Q: What does HSE give for WMoPd4 [P4/mmm]?
A: The near-Fermi-level density of states (DOS, window half-width ≈ 0.2 eV) is 0.650 states/eV per atom.

Task: estimate the MACE-MPA-0 (machine-learned potential) result for Ti4RuPd [P4/mmm].
Answer: Hill-averaged shear modulus GH 64.54 GPa, Young's modulus E in the Hill approximation 171.6 GPa, elastic stiffness coefficient c11 275.5 GPa, elastic stiffness coefficient c12 105.8 GPa, elastic stiffness coefficient c13 129.2 GPa and elastic stiffness coefficient c33 232.7 GPa

Task: estimate the r²SCAN result for CaMgLa₂ [P4mm, no. 99].
Answer: mean atomic volume 35 Å³ per atom

Q: What does HSE give for Ca₅Ga (110) [P4/mmm, no. 123] (10.6 Å film)?
A: The vacuum work function is 2.9 eV.

Q: What does AM05 give for neutral Va_Si (site 3 of 3) in SiC (silicon carbide) [Imm2, no. 44] (30-atom cell)?
A: The near-Fermi-level density of states (DOS, window half-width ≈ 0.4 eV) is 0.151 states/eV per atom.

Q: What does MACE-MPA-0 (machine-learned potential) give for Ir₂Cu₃ [R3̄m, no. 166] (remark: without LO-TO splitting)?
A: The maximum zone-center phonon frequency (no LO-TO splitting) is 228 1/cm.

Q: What does SOGGA give for WIr₃ (111) [Pm3̄m, no. 221] (4.5 Å film)?
A: The vacuum work function is 5.3 eV.

Q: What does r²SCAN give for the (110) surface of MgRuRhSi [F-43m] (10.5 Å film)?
A: The nearest-neighbor distance averaged over all atoms is 2.510 Å, the film thickness measured between the outermost atomic centers is 9.208 Å and the smallest interatomic separation is 2.444 Å.

Q: What does HSE give for the (110) surface of AgCu [P4/mmm] (6.1 Å film)?
A: The vacuum work function is 4.3 eV.

Q: What does HSE give for the (112̄0) surface plane of IrF₃ (iridium trifluoride) [R3̄c, no. 167] (12.4 Å film)?
A: The calculated direct band gap is 2.165 eV.

Task: estimate the HSE result for neutral Va_V (16-fold site) in V₅Cr [P6₃/mmc, no. 194] (36-atom cell).
Answer: near-Fermi-level density of states (DOS, window half-width ≈ 0.4 eV) 0.616 states/eV per atom

Task: estimate the r²SCAN+D3(BJ) result for Cd_Al in AlSBr [C2/m, no. 12] (1 in 12).
Answer: net magnetic moment of the simulation cell (spin only) 1 μ_B and largest atomic spin magnetic moment 0.476 μ_B

Q: What does PET-OMat-S (machine-learned potential) give for a neutral W vacancy (next to 6 Ta and 2 W) in Ta2W3 [R-3m] (35-atom cell, Ta-rich)?
A: The defect formation enthalpy ΔHf is 3.3 eV.

Task: estimate the DFT-LDA result for Pb2AlTaO6 [R-3].
Answer: calculated maximum bandgap in the neighbourhood of the Fermi energy 2.602 eV and calculated E_gap (HOMO-LUMO) 2.602 eV

Q: What does HSE give for V₂FeS₄ [C2/m, no. 12]?
A: The net spin moment is 0.4 μB per atom.

Q: What does r²SCAN give for RuPtP (110) [F4̄3m, no. 216] (15.7 Å film)?
A: The nearest-neighbor distance averaged over all atoms is 2.370 Å, the film thickness measured between the outermost atomic centers is 13.77 Å and the smallest interatomic separation is 2.281 Å.

Q: What does DFT-LDA give for Mg₂Ga (101̄0) [P6̄2m, no. 189] (20.1 Å film)?
A: The vacuum work function is 4.0 eV.

Q: What does PBEsol+DMFT give for Ti₂MoN₃ [P4/mmm, no. 123]?
A: The calculated band gap Eg is 0.0 eV.

Task: estimate the rMS-RPBEl result for neutral Nᵢ in Ti₃Nb₂Al₂C₃ [R3̄m, no. 166] (40-atom cell).
Answer: near-Fermi-level density of states (DOS, window half-width ≈ 0.4 eV) 0.384 states/eV per atom

Task: estimate the HSE result for Sb_Se in a sheet of CdPSe₂S (1 in 12).
Answer: calculated maximum bandgap in the neighbourhood of the Fermi energy 1.663 eV and calculated E_gap (HOMO-LUMO) 0.000 eV

Task: estimate the r²SCAN result for SrPt₂As₂ (010) [P2₁/c, no. 14] (6.7 Å film).
Answer: nearest-neighbor distance averaged over all atoms 2.613 Å, film thickness measured between the outermost atomic centers 4.846 Å and smallest interatomic separation 2.429 Å

Q: What does SG4 give for a (11-20) film of FrLuS2 (about 8 Å thick (on the ordered crystal's own axes), with K for the outermost Fr)?
A: The IP is 4.4 eV.

Q: What does WC give for a (001) thin film of Pt₄NiCu₄ (about 7 Å thick (on the ordered crystal's own axes), with Au for the outermost Cu)?
A: The vacuum work function is 5.3 eV.

Task: estimate the HSE result for Mg₅Ga₄Al₄ [I4/m, no. 87] (remark: doubtful: it includes the strain energy of another functional's geometry).
Answer: enthalpy of formation -0.1 eV per atom

Task: estimate the r²SCAN result for Y₂SSeH₂ [P3̄m1, no. 164].
Answer: calculated maximum bandgap in the neighbourhood of the Fermi energy 2.421 eV and calculated E_gap (HOMO-LUMO) 2.421 eV

Task: estimate the GGA-PBEsol result for Co₃Zn (112̄0) [R3̄m, no. 166] (3.8 Å film).
Answer: surface energy γ 2.4 J m-2

Task: estimate the HSE result for neutral La_Ca in CaLaFe₂O₆ [R32, no. 155] (40-atom cell, from the pure elements) (remark: doubtful: it includes the strain energy of another functional's geometry).
Answer: defect formation enthalpy ΔHf -3.0 eV

Task: estimate the HSE result for Al16P10SiAs5 [P1] (middle pair).
Answer: calculated maximum bandgap in the neighbourhood of the Fermi energy 1.879 eV and calculated E_gap (HOMO-LUMO) 0.000 eV

Task: estimate the PET-OMAD-S+D3(BJ) (machine-learned potential) result for LiLuSTe (112̄0) [P3m1, no. 156] (10.2 Å film).
Answer: surface energy γ 0.8 J m-2

Q: What does HISS give for Hf₅Mn₄Ga (110) [P4/mmm, no. 123] (8.9 Å film)?
A: The calculated band gap Eg is 0.0 eV.

Task: estimate the HSE result for Cs₃Ag₃As₂ [R3̄m, no. 166].
Answer: mean atomic volume 34 Å³ per atom

Task: estimate the GGA-PBEsol result for N substituting for B in ZrFe3B2 [P6/mmm] (1 in 12).
Answer: cell parameter a 4.867 Å, unit cell dimension c 2.979 Å, average distance from the dopant site to its 6 nearest neighbors 1.947 Å and change in cell volume per atom -0.715 %